We ran scalar-relativistic r2SCAN on an isolated Ca⁰–Kr⁰ atom pair (lowest electronic state found, head-on collision, by centre-of-mass energy) (remark: not checked against measurements) and found that its distance of closest approach at 1 eV is 2.473 angstrom, its distance of closest approach at 3 eV is 2.124 angstrom, its distance of closest approach at 10 eV is 1.770 angstrom, its distance of closest approach at 30 eV is 1.442 angstrom, its distance of closest approach at 100 eV is 1.087 angstrom and its distance of closest approach at 300 eV is 0.807 angstrom. When Ca2Zn3Sn6 (Cmcm) (r2SCAN structure, axes c < a < b) is calculated with PBEsol + Boltzmann transport with a constant mean free path (remark: the same calculation in r2SCAN missed its lab check; the mean Hall coefficient's sign depends on the scattering that is assumed), the 1/(e·abs(mean RH)) at 295 K is 2.35 ×10²² cm⁻³ and the Hall mobility μH at 295 K per nanometer of mean free path is 0.854 cm² V⁻¹ s⁻¹.